zinc-blende GaAs (F-43m), Ga on As's site next to N on As's site, charge +1, spin 1/2, about C1 symmetry, nucleus: N with 4 Ga at 2.03 to 2.07 Å, part of the defect, 3.99 Å from the atom with the most spin by r²SCAN on HSE06 geometries -> quadrupole coupling eQVzz/h of ¹⁴N -0.24 MHz, net spin on the atom (in its Voronoi cell) 0.003 electrons
amorphous oxide of Ga and Zn in the atomic ratio 1:2, O atom (bonded to 4 Zn; 3.17 Å from the defect) at an O vacancy (charge +2; the missing O was bonded to 1 Ga and 3 Zn; nearest metals Zn at 2.1 Å, Zn at 2.3 Å, Zn at 2.5 Å, Ga at 3.1 Å and Zn at 3.3 Å) by LAK on r²SCAN geometries (remark: such values missed their lab check; a learned potential made the glass; includes a lasting rearrangement of the glass) -> quadrupole coupling C_Q of ¹⁷O 1.11 MHz
corundum (Al2O3), hafnium–hydrogen defect pair (Hf_Al–H_i), lowest-energy structure taken separately for each charge by hybrid DFT (HSE06) (remark: not checked against measurements) -> relaxation volume (charge 0) 12.7 Å³, slope of the formation energy with tensile biaxial strain in the (001) plane (charge 0) -432 meV/%, slope of the formation energy with tensile strain under uniaxial stress along [100] (charge 0) -151 meV/%
CCHCHCC* → CCHCHC* + C* on Al/Ru-terminated RuAl(110) by harmonic transition-state theory on RPBE//rev-vdW-DF2 -> log10 of the forward rate constant in s⁻¹ (200 °C) -0.3, log10 of the forward rate constant in s⁻¹ (300 °C) 2.0, log10 of the forward rate constant in s⁻¹ (400 °C) 3.7, log10 of the backward rate constant in s⁻¹ (300 °C, per site at unit coverages) -0.3
amorphous InGaZnO4 with a low mass density of 4.75 g cm⁻³, O atom (of a hydroxyl; neighbours Ga at 1.91 Å (which has 4 O), Zn at 1.93 Å (3 O); H at 0.994 Å; 0.99 Å from the defect) at two interstitial H from a split H2 (charge 0; as one H on metal and a hydroxyl; the metals nearest to either H are Zn at 1.6 Å, Ga at 2.5 Å, Zn at 2.5 Å, Ga at 3.2 Å and In at 3.7 Å) by r²SCAN ΔSCF (remark: a learned potential made the glass) -> core-level O 1s binding-energy shift (relative to its element's mean in the defect-free film) 1.81 eV
amorphous oxide of In and Ga in the atomic ratio 1:5, O atom (bonded to 1 In and 2 Ga; 3.03 Å from the defect) at an O vacancy holding one H (charge -1; as H on metal; the missing O was bonded to 1 In and 2 Ga; nearest metals Ga at 1.8 Å, In at 2.1 Å, Ga at 2.1 Å, Ga at 3.4 Å and Ga at 3.6 Å) by HSE06 on r²SCAN geometries (remark: such values missed their lab check; a learned potential made the glass; metals trap two of the electrons, and in HSE06 such forms are almost never as stable as charge +1) -> quadrupole coupling C_Q of ¹⁷O 4.53 MHz
CH3_ad on the CoAl(110) facet terminated by both Al and Co and already bearing Al(CH3) at a surface density of 7.7 nm⁻², supercell area of 0.91 nm² by rev-vdW-DF2 (remark: this method missed its lab check on clean surfaces) -> adsorption energy (negative if bound) -0.77 eV, change in adsorption energy from the clean surface (positive if weaker) 1.54 eV
non-crystalline In–Ga–Zn oxide with [In]:[Ga]:[Zn] = 5:1:3, Zn atom (bonded to 4 O; 2.58 Å from the defect) at interstitial H (charge -1; as a hydroxyl; nearest metals Zn at 2.6 Å, In at 2.6 Å, Ga at 2.6 Å, Zn at 2.6 Å and Ga at 2.7 Å) by DFT (r2SCAN) (remark: such values missed their lab check; a learned potential made the glass; it may ionize in a larger cell; metals trap two of the electrons, and in HSE06 such forms are almost never as stable as charge +1; includes a lasting rearrangement of the glass) -> quadrupole coupling C_Q of ⁶⁷Zn 14.3 MHz, field-gradient asymmetry η 0.49